Computed values

formula & space group & case & functional & remark & defect formation energy [eV] \\
\hline
FeCoNi & No. 44 & neutral Fe vacancy defect, supercell size: 27 atoms, reference: pure elements & SevenNet-0 (machine-learned potential) & - & 1.32 \\
GaVC2 & Cm & neutral C vacancy (site 8 of 10), 40-atom cell, from the pure elements & PBEsol & - & -0.09 \\
WMoTe$_4$ & No. 164 & neutral W interstitial, supercell size: 36 atoms, reference: pure elements & PET-MAD-S 1.6 (machine-learned potential) & doubtful: it includes the strain energy of another functional's geometry & 2.93 \\
Si$_2$CGe & No. 26 & neutral Ge-on-Si antisite defect (site 1 of 2), supercell size: 32 atoms, reference: pure elements & SevenNet-0 (machine-learned potential) & doubtful: it relaxed to a cell whose proportions differ from the given one's by over 8% & 0.48 \\
In$_2$GeSiO$_7$ & No. 8 & neutral O vacancy defect (site 3 of 5), supercell size: 33 atoms, reference: pure elements & BLYP+D3(BJ) & doubtful: it includes the strain energy of another functional's geometry & 3.45 \\
Ir4SiGe3 & R3 & neutral Ge-on-Si antisite, 32-atom cell, from the pure elements & PBEsol & - & 0.76 \\
Ga2NAs & P-4m2 & neutral Ga vacancy, 32-atom cell, from the pure elements & PBEsol & - & 1.36 \\
Ge$_2$As$_2$Te$_5$ & No. 164 & neutral Ge vacancy defect, supercell size: 36 atoms, reference: pure elements & MS2 & doubtful: it includes the strain energy of another functional's geometry & 0.65 \\